With a collision-limit estimate on CCSD(T)//PBE0-D3(BJ), we obtain for the gas-phase reaction BF3(thf) → BF3 + THF (thf: tetrahydrofuran) (remark: not checked against measurements) a log10 of an upper bound on the high-pressure rate constant in s⁻¹ (200 °C) of 10.5, a log10 of an upper bound on the high-pressure rate constant in s⁻¹ (300 °C) of 11.9 and a log10 of an upper bound on the high-pressure rate constant in s⁻¹ (400 °C) of 12.8.
Calculations on gaseous GaMe2Cl (name: chlorodimethylgallium) with CCSD(T)//ωB97X-D3(BJ) yield a vertical ionization energy of 10.18 eV.
With PBEsol ΔSCF on r²SCAN+rVV10 geometries, we obtain for a C atom (bonded to 3 H and Si; one of 3 alike) of intact adsorbed SiHMe3 on bare C54-TiSi2(001) (coverage 0.64 per nm²) (remark: not checked against measurements; the thin slab distorts; the surface is metastable, as it has a lower form; at best metastable, as a reacted form is lower; the hole is probably overscreened in this small cell) a core-level C 1s binding-energy shift (relative to C bonded to 3 H and Si in gaseous SiHMe3, after adding the adsorbate-free surface's work function) of -1.17 eV.
With r²SCAN ΔSCF on r²SCAN+rVV10 geometries, we obtain for a C atom (in C10H18HfNO; bonded to H, 2 C and Hf; one of 5 alike) of the adsorbed product of the step O-Hf(C5H5)(NMe2)2* + iPrOH → O-Hf(C5H5)(NMe2)(OiPr)* + HNMe2 (earlier: HfCp(NMe2)3 binds at O-H and loses NMe2 as HNMe2) on (101) surface of α-cristobalite SiO₂ with a single-silanol density of 4.9 nm⁻² (adsorbed at a surface density of 0.61 × 10¹⁴ per cm²) (remark: its lab check passed, but had no case like this; the product may have lower forms) a core-level C 1s binding energy (from the vacuum level of the adsorbate-free surface, calibrated to one measured line) of 290.21 eV.
With RPBE on rescaled r²SCAN geometries, we obtain for a free-standing (100) nanofilm (thickness 0.64 nm) of TiN (titanium nitride) (space group Fm3̄m) (slab of 3 atomic layers, ordered F adlayer (5.6 atoms/nm²) on the top surface) (remark: this method missed its lab check on elements' work functions) a work function (mean of the top and bottom faces) of 4.06 eV.
With TASK on r²SCAN geometries, we obtain for In₂O₃ (Ia-3) doped on In sites at an atomic ratio Tl/(Tl + In) = 6.25% (1.9×10²¹ cm⁻³) (periodic supercell, dopant charge state q = 0, site next to 6 O, undoped r2SCAN cell parameters, site point group 2, SOC not included) (remark: not checked against measurements; another form is close in energy, and other methods may prefer it) a number of free carriers per dopant in the host's bands of 0.00.
With r²SCAN, we obtain for tetragonal (P42/nmc) HfO2 with La on 9.38% of the cation sites and P on 9.38% of the cation sites (stress-free, one quasi-random Hf26La3P3O64 cell) (remark: not checked against measurements; the tetragonal cell is distorted, and is tetragonal only on average) a mean optical permittivity of 4.47.
Calculations on the reaction CH3Cl* → CH3* + Cl* on Sc/Si-terminated ScSi(010) (axes c < a < b) with rev-vdW-DF2 (remark: this method missed its lab check) yield an energy of the transition state relative to the gas-phase reactant of -0.51 eV.